Computed values

Calculations on CaMgTe$_2$ [#166] (-2.4% isotropic strain within the (0001) plane) with r2SCAN meta-GGA yield a calculated smallest direct gap of 2.933 eV.
Calculations on MgCu2Ga [P4/mmm] (+3.6% shear strain between [100] and [001]) with DFT (PBEsol) yield a calculated band gap of 0.00 eV.
Calculations on TiSnS$_4$ [#156] with r²SCAN+rVV10 yield a volume of 21.5 Å³/atom.
Calculations on NaInO2 [I-42d] with r²SCAN+D3(BJ) (remark: doubtful: it relaxed to a cell whose proportions differ from the given one's by over 8%) yield a lowest optical phonon at the zone centre (negative if imaginary) of 154.1 cm⁻¹, a mean electronic relative permittivity of 3.514 and a long-wavelength refractive index (mean over directions) of 1.875.